Calculations on the etch step (*Ge)(*GeH)(*Si)SiH + HF(g) → (*GeH)(*Si)SiHF + *GeH (HF breaking the Si-Ge back bond) on Si0.5Ge0.5(100)-(2×1), with one H on each dimer atom (at the Si that starts bonded to H at 1.49, Si at 2.36, Ge at 2.40 and Ge at 2.45 Å, whose 2.40 Å bond breaks, 1.22 nm² cell) with transition-state theory on r2SCAN+rVV10 (remark: this method missed its lab check on barriers; one random arrangement of the alloy) yield a base-10 logarithm of the reaction rate in s⁻¹ per unoccupied site, starting from the gaseous reactant at 1 Torr and 25 °C of -17.6, a base-10 logarithm of the reaction rate in s⁻¹ per unoccupied site, starting from the gaseous reactant at 1 Torr and 250 °C of -8.7, a base-10 logarithm of the reaction rate in s⁻¹ per unoccupied site, starting from the gaseous reactant at 1 Torr and 600 °C of -3.8, a log10 k (k in s⁻¹, reaction from the adsorbed state, 25 °C) of -12.2 and a log10 k (k in s⁻¹, reaction from the adsorbed state, 250 °C) of -1.8.
Calculations on the etch step (*O)SiF3 + CF2(g) → SiF3-CF2-*O (CF2 inserting into the Si-O back bond; once the site has reacted with 2 HF) on α-cristobalite SiO2(101) with 4.9 single silanols per nm² (1.63 nm² cell) with transition-state theory on RPBE//r2SCAN+rVV10 (remark: r2SCAN+rVV10 missed its lab check on barriers) yield a base-10 logarithm of the reaction rate in s⁻¹ per unoccupied site, starting from the gaseous reactant at 1 Torr and 25 °C of -18.3, a base-10 logarithm of the reaction rate in s⁻¹ per unoccupied site, starting from the gaseous reactant at 1 Torr and 250 °C of -10.5 and a base-10 logarithm of the reaction rate in s⁻¹ per unoccupied site, starting from the gaseous reactant at 1 Torr and 600 °C of -6.1.
With transition-state theory on HSE06-D3(BJ)//r2SCAN+rVV10, we obtain for the etch step (*Si)2SiF2 + HF(g) → (*Si)SiF3 + *SiH (HF breaking the Si-Si back bond; once the site has reacted with 1 HF) on Si(111), with one H on each top Si atom (1.15 nm² cell) (remark: r2SCAN+rVV10 missed its lab check on barriers) a log10 of the rate per vacant site in s⁻¹ for barrier crossing from the gas phase, 1 Torr and 25 °C of -15.9, a log10 of the rate per vacant site in s⁻¹ for barrier crossing from the gas phase, 1 Torr and 250 °C of -8.0, a log10 of the rate per vacant site in s⁻¹ for barrier crossing from the gas phase, 1 Torr and 600 °C of -3.7, a log10 of the surface reaction rate constant in s⁻¹ at 25 °C, from the adsorbed state of -10.3 and a log10 of the surface reaction rate constant in s⁻¹ at 250 °C, from the adsorbed state of -1.0.